When the rhodium interstitial ($\mathrm{Rh_{i}}$) in β-silicon nitride (q = +1, S = 1, approximate S$_6$ symmetry) is calculated with HSE06, the net unpaired spin on all nitrogen atoms combined is 0.36 electrons, the net unpaired spin on all rhodium atoms combined is 1.64 electrons and the net unpaired spin on all silicon atoms combined is 0.00 electrons.

When a nitrogen–yttrium defect pair ($\mathrm{N_{O}}$–$\mathrm{Y_{Zr}}$) in zircon-type ZrSiO$_4$ (charge q = 0, electron spin 1, symmetry ≈ Cs) is calculated with DD-PBE0 on HSE06 geometries, the net unpaired spin on all nitrogen atoms combined is 1.70 electrons, the net unpaired spin on all oxygen atoms combined is 0.30 electrons, the net unpaired spin on all silicon atoms combined is 0.00 electrons, the net unpaired spin on all yttrium atoms combined is 0.01 electrons and the net unpaired spin on all zirconium atoms combined is -0.02 electrons.